MgO (100) surface, no adsorbates, ligand transfer O* + SOBr2 → O-SOBr* + Br*, which hands Br to a top Mg atom (originally bonded to 5 O), surface unit cell of 1.41 nm² by HSE06-D3(BJ)//r2SCAN+rVV10 (remark: not checked against measurements; the ligand ends on another atom) => reaction barrier with respect to the adsorbed reactant 0.56 eV, transition-state energy relative to the separated reactants -0.78 eV, reverse barrier (from the adsorbed state) 1.37 eV
pristine monoclinic HfO2(-111), one impact of a neutral 25 eV F atom, along the surface normal, aiming point 0.1 Å from the uppermost Hf atom, trajectory missing O at the top by 1.69 Å and Hf 0.9 Å below the top by 0.10 Å, 0 K slab by r2SCAN molecular dynamics (remark: the pseudopotentials make the closest collision's repulsion too high; the total energy wasn't well conserved; one trajectory, not a mean) => residual kinetic energy of the retained atoms when the run ends at 530 fs 3.47 eV, end-of-run PE gain (after 530 fs) 3.03 eV, time-integrated power lost through damping to the surrounding solid at the end of the 530 fs trajectory 4.55 eV
ZrAl3 (I4/mmm), cleavage on the (110) plane, D023 structure, a cut that shares one atomic plane's atoms between the two sides, with Al outermost on both sides by r2SCAN (remark: r2SCAN probably overstates the clean faces' magnetism; this cut was chosen for its relaxed work, and a flat one may break fewer bonds) => normal traction T_n at rigid opening δ = 0.15 Å 11.7 GPa, normal traction T_n at rigid opening δ = 0.3 Å 18.8 GPa, normal traction T_n at rigid opening δ = 0.45 Å 22.7 GPa, normal traction T_n at rigid opening δ = 0.6 Å 24.3 GPa, normal traction T_n at rigid opening δ = 0.66 Å 24.4 GPa, normal traction T_n at rigid opening δ = 0.8 Å 23.9 GPa
Si-I, (C_Si–C_Si) defect complex, total magnetic moment 1 μB for q = -1 and 0 μB for q = -2 by HSE06 (remark: the pair isn't bound at some charges; such values missed their lab check) => relaxation energy in charge state -1, from the equilibrium geometry of charge state -2 0.12 eV, S (q = -1, from the q = -2 geometry) 3.4, effective phonon energy ħΩ in charge state -1, along the -1/-2 configuration coordinate 34 meV, relaxation energy in charge state -2, from the equilibrium geometry of charge state -1 0.13 eV, S (q = -2, from the q = -1 geometry) 3.5, effective phonon energy ħΩ in charge state -2, along the -1/-2 configuration coordinate 36 meV
gas-phase abstraction channel Ir(EtCp)(CO)2 + OH → Ir(cyclo[C(CH2CH2)CHCHCHCH])(CO)2 + H2O by transition-state theory with Eckart tunneling on PBE0-D3(BJ)//ωB97X-D3(BJ) (remark: not checked against measurements) => log10 of the bimolecular rate constant in cm³/(molecule·s) at 100 °C (high-pressure limit) -10.9, log10 of the bimolecular rate constant in cm³/(molecule·s) at 200 °C (high-pressure limit) -11.5, log10 of the bimolecular rate constant in cm³/(molecule·s) at 300 °C (high-pressure limit) -11.7, log10 of the bimolecular rate constant in cm³/(molecule·s) at 400 °C (high-pressure limit) -11.9
near-interface Hf-O bond (regular, non-defective) in the HfO2/Si(001) stack, 1.7 Å into the amorphous HfO2 from interface 1, the upper (001) face of Si against HfO2, total charge 0, reaction: among the atoms of Hf-O + HF, a step that breaks Si-O, O-Hf, O-H and Hf-F and forms Si-F, O-H and O-Hf by r2SCAN (remark: one path at one site in one model; a more direct path may be much lower; an end point may not be fully relaxed; not checked against measurements) => saddle-point energy relative to the neutral site and HF at infinite separation 1.55 eV
wurtzite AlN, (S_N–Zn_Al) defect complex, charge +1, spin 1/2, about Cs symmetry, nucleus: Al with 4 N at 1.89 to 1.91 Å, 1.91 Å from the atom with the most spin by r2SCAN on HSE06 geometries (remark: the isotropic part lacks core polarization) => a_iso(²⁷Al) -19.1 MHz, ²⁷Al anisotropic hyperfine constant b (A∥ = a + 2b) 0.42 MHz
zinc-blende InP (No. 216), (Be_In–S_P) defect complex, charge 0, C3v symmetry, local vibrational mode: the 2nd highest of 6 by HSE06 at r2SCAN's lattice (remark: may lie within the host's longitudinal optical band) => harmonic frequency calculated in the 64-atom host supercell with one k-point 363 cm-1
elementary step HCHO* → HCO* + H* on CH2CHCHCH2-covered Ru(0001) with 2.0 preadsorbed CH2CHCHCH2 per nm², 1.02 nm² surface supercell by harmonic transition-state theory on optB88-vdW//rev-vdW-DF2 (remark: the same calculation in rev-vdW-DF2 missed its lab check on clean surfaces' barriers) => log10 of the forward rate coefficient in s⁻¹ at 200 °C 11.2, log10 of the forward rate coefficient in s⁻¹ at 300 °C 11.5, log10 of the forward rate coefficient in s⁻¹ at 400 °C 11.8
an O vacancy near the interface of orthorhombic HfO2(100) on amorphous SiO2, 0.3 Å into the orthorhombic HfO2 from interface 1 by HSE06 (remark: one site in one model; shallow levels aren't counted) => stable charge state (E_F at VBM of orthorhombic HfO2) 2 e, preferred charge state with E_F at the bottom of the conduction band of orthorhombic HfO2 -2 e
one H atom on a free-standing trigonal-prismatic (1H) WSe2 monolayer with one missing Se in each face at the closest possible spacing by HSE06-D3(BJ) on r2SCAN+rVV10 geometries (remark: barely checked against measurements) => adsorption energy E_ads at the most favourable site (referenced to the free atom, positive means bound) 2.60 eV, energy relative to ½ H2, at its deepest site -0.34 eV
4H-SiC (No. 186), (Be_Si–Cl_C) defect complex, 4H polytype, charge 0, spin 1/2, on the hexagonal site of C and the quasi-cubic site of Si, about C1 symmetry, nucleus: Si with 3 C at 1.83 Å, 1 Cl at 2.50 Å and 3 Si at 2.63 to 2.65 Å, with the most spin by DD-PBE0 on HSE06 geometries => net spin within the atom's Voronoi cell 0.304 electrons
first activated complex in the wet etching of the Zr-N bond of ZrF3-NHZr(OH)3, a cluster for the oxidised surface of a Zr nitride, by HCl in water, 3 further explicit waters, etchant at 1 mol/L, its parts already together, a path on which the metal first binds the new group; at this point: Zr-Cl forms by B3LYP-D4/C-PCM => imaginary-mode frequency ν_i (magnitude) 42 cm-1, angle between the forming bond and the leaving-group bond 97 degrees
gaseous IrCp(CO)(NMe3), name: carbonyl(cyclopentadienyl)(trimethylamine)iridium by binary-encounter-Bethe (BEB) theory on G0W0 levels//ωB97X-D3(BJ) (remark: not checked against measurements) => total ionisation cross section σ_ion for 50 eV electrons 34.8 Å², total ionisation cross section σ_ion for 70 eV electrons 36.4 Å², total ionisation cross section σ_ion for 100 eV electrons 35.2 Å², total ionisation cross section σ_ion for 200 eV electrons 27.9 Å², total ionisation cross section σ_ion for 500 eV electrons 16.3 Å², total ionisation cross section σ_ion for 1000 eV electrons 9.90 Å²
gas-phase dissociative electron attachment e⁻ + SbMe2(tBu) → SbMe2⁻ + tBu by r2SCAN-D4//ωB97X-D3(BJ) (remark: not checked against measurements) => minimum energy thermochemically required for the reaction at 0 K 1.09 eV
reaction CH4* → CH3* + H* on Al-terminated γ-TiAl(110) precovered with 4.4 Al(CH3) per nm², 1.37 nm² surface supercell by harmonic transition-state theory on RPBE//rev-vdW-DF2 => lg(k_rev/s⁻¹) at 300 °C, site-normalised, unit coverages 3.3, log₁₀ of the reaction probability per gas-surface collision at 300 °C, without blocking by the layer -20.9
hydroxylated α-cristobalite SiO2(101) (single silanols, 4.9 OH/nm²), band of the bend of NH bonded to Hf and N (mixed with the rock of CH3 bonded to N; the higher in wavenumber of 2 such; one mode per cell) at the reacting site after the step O-HfCl3* + Me2NNH2 → O-HfCl2(NHNMe2)* + HCl (earlier: HfCl4 binds at O-H and loses Cl as HCl), 1.6 nm² supercell by PBEsol (remark: such values missed their lab check in r2SCAN+rVV10; the product may have lower forms) => harmonic wavenumber 1244 cm-1
gas-phase reaction Hf(NMe2)3(O2CH) → Hf(NMe2)3 + O2CH by a collision-limit estimate on CCSD(T)//PBE0-D3(BJ) (remark: not checked against measurements; a large T1 diagnostic; the program warned about an electronic state) => upper-limit estimate of log10(k_∞ / s⁻¹) at T = 200 °C -44.9, upper-limit estimate of log10(k_∞ / s⁻¹) at T = 300 °C -33.7, upper-limit estimate of log10(k_∞ / s⁻¹) at T = 400 °C -25.8
BN (F-43m), Ni on B's site, charge 0, spin 3/2, about Td symmetry, nucleus: Ni with 4 N at 1.79 Å, part of the defect and with the most spin by DD-PBE0 on HSE06 geometries (remark: transition-metal guests' couplings missed their lab check; the orbital term is left out, and may be large) => dipolar hyperfine parameter T for ⁶¹Ni (A_∥ = A_iso + 2T) 0.00 MHz
gas-phase ion-pair formation e⁻ + NiF(iPr-amd) → Ni(iPr-amd)⁺ + F⁻ + e⁻, iPr-amd: N,N'-diisopropylacetamidinato by B2GP-PLYP-D3(BJ)//ωB97X-D3(BJ) (remark: not checked against measurements) => minimum energy thermochemically required for the reaction at 0 K 7.53 eV
a-InGaZnO (In:Ga:Zn = 5:1:6), In atom (bonded to 5 O; 3.55 Å from the defect) at interstitial H (charge -1; as H on metal; nearest metals In at 1.8 Å, In at 1.9 Å, In at 2.8 Å, Ga at 3.1 Å and In at 3.5 Å) by LAK on r2SCAN geometries (remark: such values missed their lab check, which had only other elements; a learned potential made the glass; usually not the lowest form at this charge; includes a lasting rearrangement of the glass; the sign means little, as η is near 1) => ¹¹⁵In NQCC (C_Q) -191 MHz
bare (111)-oriented copper surface, F atom (bonded to Si; one of 2 alike) of intact adsorbed SiF2, adsorbed at an areal density of 1.14/nm² by r2SCAN on r2SCAN+rVV10 geometries => F Bader charge (ground state) -0.85 e, Bader charge of F with the core hole (hole charge included) -0.08 e, change in adsorbate Bader electron population from the ground state to the core-hole state (overestimates electron transfer) 0.79
α-Al2O3 (No. 167), Nb_Al, charge 0, spin 1, about C3 symmetry, nucleus: Al with 6 O at 1.84 to 1.98 Å, 3.57 Å from the atom with the most spin, mean of 3 alike by DD-PBE0 on HSE06 geometries => net spin within the atom's Voronoi cell 0.003 electrons
BAs (F-43m) with S on 6.25% of the As sites (2.3×10²¹ cm⁻³), periodic array of neutral dopants, at the undoped r2SCAN lattice, no spin-orbit coupling by LAK on r2SCAN geometries (remark: the same calculation in HSE06 missed its lab check) => electron conductivity effective mass 0.437 m_0, bare plasma frequency ω_p 2.69 eV
a-InZnO (In:Zn = 1:1), Zn atom (neighbours O at 1.82, 1.86 and 2.00 Å; nearest metal Zn at 2.81 Å; 2.62 Å from the defect) at an O vacancy (charge +2; the missing O was bonded to 1 In and 3 Zn; nearest metals In at 1.9 Å, Zn at 2.2 Å, Zn at 2.6 Å, Zn at 3.0 Å and Zn at 3.3 Å) by LAK ΔSCF on r2SCAN geometries (remark: not checked against measurements; a learned potential made the glass; includes a lasting rearrangement of the glass; without the cell's charged background, about 0.2 eV higher per unit of positive charge) => Zn 2p binding energy relative to the average for zinc in the defect-free film 0.60 eV
a-InGaZnO (In:Ga:Zn = 2:1:3), Zn atom (bonded to 3 O and 1 H; to 4 O without the defect; 1.68 Å from the defect) at an O vacancy holding one H (charge -1; as H on metal; the missing O was bonded to 1 In and 3 Zn; nearest metals In at 1.6 Å, Zn at 2.0 Å, Zn at 2.0 Å, Zn at 2.2 Å and Zn at 3.1 Å) by r2SCAN (remark: such values missed their lab check; a learned potential made the glass; it may ionize in a larger cell; metals trap two of the electrons, and in HSE06 such forms are almost never as stable as charge +1) => ⁶⁷Zn quadrupolar coupling constant C_Q 30.5 MHz, η (EFG) 0.21
bare (110)-oriented molybdenum surface, N atom (bonded to 2 C and Ta) of intact adsorbed Ta(NtBu)(NEt2)3, adsorbed at an areal density of 0.65/nm² by RPBE ΔSCF on r2SCAN+rVV10 geometries (remark: not checked against measurements) => core-level N 1s binding-energy shift (relative to N bonded to 2 C and Ta in gaseous Ta(NtBu)(NEt2)3, after adding the adsorbate-free surface's work function) -0.36 eV
solid Al2(C11H23NO3)2(Me)2 (C11H23NO3 has SMILES COCCN(CC(C)(C)[O-])CC(C)(C)[O-]), P-1 phase, molecular solid, 1 formula unit in each primitive cell by rev-vdW-DF2 => mean distance between bonded aluminum and oxygen atoms 1.855 angstrom, mean distance between bonded aluminum and carbon atoms 1.987 angstrom, mean distance between bonded aluminum and nitrogen atoms 2.296 angstrom, shortest intermolecular H···H distance 2.18 angstrom, shortest intermolecular d(C···H) 2.85 angstrom, shortest intermolecular C···C distance 3.49 angstrom
N2H4* → 2 NH2* on Cp-precovered Rh(211) (1.7 Cp/nm²), A = 1.78 nm² by harmonic transition-state theory on RPBE//rev-vdW-DF2 (remark: the search may have missed a lower arrangement of the layer) => log10 of the forward rate coefficient in s⁻¹ at 200 °C 11.3, log10 of the forward rate coefficient in s⁻¹ at 300 °C 11.7, log10 of the forward rate coefficient in s⁻¹ at 400 °C 12.0, lg(k_rev/s⁻¹) at 300 °C, site-normalised, unit coverages -9.1
the transition state for diffusion of P into the Si-terminated C54-TiSi2(111) surface, axes a < b < c, 1.5 P atoms/nm², between its most stable site up to 2.15 Å deep and that 2.15 to 4.3 Å deep by rev-vdW-DF2 (remark: the clean surface is partly reconstructed; the saddle leads to a state with a displaced host atom) => height h of P above the top atoms of the bare surface -3.31 angstrom, shortest P–Ti distance 2.53 angstrom, AIM atomic charge q_P -1.82 e
free-standing (101) slab of tetragonal (P42/nmc) ZrO2 with 6 cation layers, indexed on a 3.6 × 3.6 × 5.2 Å cell, with 2 H2O taken up on each face, doped with 2 Gd for Zr and 1 O vacancy per 45 Å² cell, dopants in the outermost cation layer by r2SCAN+rVV10 (remark: not checked against measurements) => average bond-vector change from doping in cation layer 1, counting from the doped side 0.39 angstrom, average bond-vector change from doping in cation layer 2, counting from the doped side 0.15 angstrom, average bond-vector change from doping in cation layer 3, counting from the doped side 0.06 angstrom, average bond-vector change from doping in cation layer 4, counting from the doped side 0.02 angstrom, average bond-vector change from doping in cation layer 5, counting from the doped side 0.01 angstrom, average bond-vector change from doping in cation layer 6, counting from the doped side 0.00 angstrom
CuAl2 (I4/mcm), La on Al's site, rich limits set by the pure elements or spontaneous vacancies, ignoring other compounds by PBEsol on r2SCAN geometries (remark: not checked against measurements) => dissolution energy of La from bulk La (Cu-rich) -0.13 eV, dissolution energy of La from bulk La (Al-rich) 0.13 eV